Calculated properties

Within r2SCAN on r2SCAN+rVV10 geometries, a B atom (in BCl2; bonded to 2 Cl, and to O of the surface) of reacted BCl3 (split into BCl2 (on O) and Cl (on Zn)) on fluorinated hexagonal (wurtzite) ZnO(101̄0) with a surface F density of 11.9 nm⁻² (coverage 0.75 per nm²) (remark: the surface is metastable, as it has a lower form; other products may be lower) is found to have a Bader charge of B (ground state) of 2.16 e, a Bader charge of B (with the core hole, counting its charge) of 1.14 e and an adsorbate's gain of Bader electrons with the core hole (which overstates the charge transfer) of 0.54. Within r²SCAN, the B-Cl pair (B_C–Cl_C) in 4H-SiC (space group P6₃mc) (4H polytype, charge 0, on the C site with 4 Si at 1.88 to 1.90 Å and the C site with 4 Si at 1.89 Å, atom: B with 4 Si at 1.85 to 1.93 Å, part of the defect) is found to have a Bader charge of B (ground state) of -2.62 e. Migration of the B interstitial in MoN (space group Pnma) (at rest B takes a site of N and pushes that atom out, at the highest saddle for diffusion in three dimensions, B next to 2 N) was studied in r²SCAN, where its Bader charge of B equals 0.89 e and its Bader volume of B equals 4.3 Å³. an added boron atom in amorphous Ti₃₅Al₁₅N₅₀ (in one cell, at the most stable site, with nearby atoms N 1.44, Ti 2.06, Al 2.19, Ti 2.19, Ti 2.24, Ti 2.38 Å away) was studied in r²SCAN (remark: a most stable site has a host atom moved to another place, and a lower one may have been missed; a learned potential made the glass), where its Bader charge of B equals -0.69 e, its rough partial volume of B equals 6.7 Å³, its change in the cell's magnetic moment on adding B equals -0.25 μB and its largest displacement of a host atom (one of N) equals 2.77 Å.